DFT results

Within r²SCAN, BaSm2Ti3O10 [No. 63] is found to have a mean Bader basin volume (Ba) of 24.9 Å³, a mean Bader basin volume (Sm) of 14.8 Å³, a mean Bader basin volume (Ti) of 6.9 Å³ and a mean Bader basin volume (O) of 13.2 Å³.
BaMgPdSn2 [No. 119] was studied in r²SCAN, where its mean Bader basin volume (Ba) equals 28.0 Å³, its mean Bader basin volume (Mg) equals 7.5 Å³, its mean Bader basin volume (Pd) equals 26.9 Å³ and its mean Bader basin volume (Sn) equals 35.4 Å³.
Within r²SCAN, Ca3WO6 [No. 148] is found to have a mean Bader basin volume (Ca) of 12.0 Å³, a mean Bader basin volume (W) of 8.6 Å³ and a mean Bader basin volume (O) of 15.7 Å³.
PrFeSb3 [No. 57] was studied in r²SCAN, where its mean Bader basin volume (Pr) equals 21.8 Å³, its mean Bader basin volume (Fe) equals 13.4 Å³ and its mean Bader basin volume (Sb) equals 30.2 Å³.